We ran LDA on (Y, F) co-substituted perovskite BaTiO3 (1 Y on Ti sites and 1 F on O sites per 8 formula units) (lowest-energy config. found, stress = 0, SG P1, pseudocubic a ≤ b ≤ c, single domain, 0 K, const. strain) (remark: the same calculation in r2SCAN+rVV10 missed its lab check; the field probably drives it into or near another form; the cell is polar, so this may be a frozen ferroelectric's response) and found that its induced polarization P_ind (1 MV/cm, E ∥ a, stiffer sense) is 3.88 μC/cm². We ran r²SCAN+rVV10 with PBEsol's Born charges and ε∞ on Ca4Ti3O10 in the Ruddlesden-Popper structure ((001) film at +2% biaxial strain, space group Pc, the ideal Ruddlesden-Popper cell's axes a ≤ b, single domain at 0 K and fixed strain) (remark: this method missed its lab check; the Ruddlesden-Popper cell can't hold tilts that may lower it; the cell is polar, so this may be a frozen ferroelectric's response; r2SCAN+rVV10 missed a lab check of how strain shifts anatase's soft mode) and found that its out-of-plane induced polarization at 1 MV/cm (softer sense) is 2.52 μC/cm² and its energy density ∫E dP on charging to 1 MV/cm in the softer of the two out-of-plane directions is 1.26 J/cm³.